According to r²SCAN, indium arsenide (No. 216) (under (001)[110] shear, all other stress components relaxed) has a normal strain ε_n across the shear plane at γ = 1.4% of 0.0 %, a normal strain ε_n across the shear plane at γ = 3.5% of 0.1 %, a normal strain ε_n across the shear plane at γ = 7% of 0.5 %, a normal strain ε_n across the shear plane at γ = 10.5% of 1.0 %, a normal strain ε_n across the shear plane at γ = 14% of 1.8 % and a normal strain ε_n across the shear plane at γ = 17.5% of 2.6 %.

According to r²SCAN, scandium trialuminide (No. 221) (Cu3Au-type structure, (111) biaxial tension, in-plane strains equal, out-of-plane direction relaxed) has an ε_zz at ε_xx = ε_yy = 0.8% of -0.3 %, an ε_zz at ε_xx = ε_yy = 2% of -0.7 %, an ε_zz at ε_xx = ε_yy = 4% of -1.6 %, an ε_zz at ε_xx = ε_yy = 6% of -2.5 %, an ε_zz at ε_xx = ε_yy = 8% of -3.2 % and an ε_zz at ε_xx = ε_yy = 10% of -4.0 %.

According to r²SCAN, indium (No. 139) (bct structure, shear on the (011) plane in the [100] direction, remaining stresses relaxed to zero) (remark: in r2SCAN the structure is unstable, or nearly so, even before it's strained) has a normal strain ε_n across the shear plane at γ = 1.4% of 0.0 %, a normal strain ε_n across the shear plane at γ = 3.5% of 0.2 %, a normal strain ε_n across the shear plane at γ = 5.2% of 0.6 %, a normal strain ε_n across the shear plane at γ = 6.1% of 0.8 %, a normal strain ε_n across the shear plane at γ = 7% of 1.0 % and a normal strain ε_n across the shear plane at γ = 7.4% of 1.2 %.

According to r²SCAN, an ordered alloy formed by replacing 1 out of every 8 As atoms with Si in gallium arsenide (No. 216) (charge-neutral Ga8As7Si cell with F-43m symmetry, sheared on the (111) plane in the [11-2] direction, remaining stresses relaxed to zero) has a normal strain ε_n across the shear plane at γ = 1.4% of 0.0 %, a normal strain ε_n across the shear plane at γ = 3.5% of 0.0 %, a normal strain ε_n across the shear plane at γ = 7% of -0.1 %, a normal strain ε_n across the shear plane at γ = 10.5% of -0.1 %, a normal strain ε_n across the shear plane at γ = 14% of -0.1 % and a normal strain ε_n across the shear plane at γ = 17.5% of -0.2 %.

According to r²SCAN, copper dialuminide (No. 140) (C16 structure, (110)[001] shear, all other stress components relaxed) (remark: the structure may change to another form before the highest stress; past the first instability in r2SCAN) has a normal strain ε_n across the shear plane at γ = 38.5% of 11.3 %.

According to r²SCAN, cobalt aluminide (No. 221) (under (110)[001] shear, all other stress components relaxed) (remark: run without spin, though a magnetic state lies lower at the highest stress) has a normal strain ε_n across the shear plane at γ = 21% of 4.8 %, a normal strain ε_n across the shear plane at γ = 24.5% of 6.2 %, a normal strain ε_n across the shear plane at γ = 28% of 7.6 %, a normal strain ε_n across the shear plane at γ = 31.5% of 9.0 % and a normal strain ε_n across the shear plane at γ = 35% of 10.4 %.

According to r²SCAN, GeTe (R3m) (polar rhombohedral structure, in biaxial tension in (10-10), equal strains in the plane, free along its normal) has an ε_zz at ε_xx = ε_yy = 0.8% of -0.5 %, an ε_zz at ε_xx = ε_yy = 2% of -1.2 % and an ε_zz at ε_xx = ε_yy = 4% of -2.3 %.

At the r²SCAN level, magnesium fluoride (No. 136) (rutile structure, shear on the (001) plane in the [010] direction, remaining stresses relaxed to zero) shows a normal strain ε_n across the shear plane at γ = 1.4% of 0.0 %, a normal strain ε_n across the shear plane at γ = 3.5% of 0.0 %, a normal strain ε_n across the shear plane at γ = 7% of -0.1 %, a normal strain ε_n across the shear plane at γ = 10.5% of -0.2 %, a normal strain ε_n across the shear plane at γ = 14% of -0.3 % and a normal strain ε_n across the shear plane at γ = 17.5% of -0.5 %.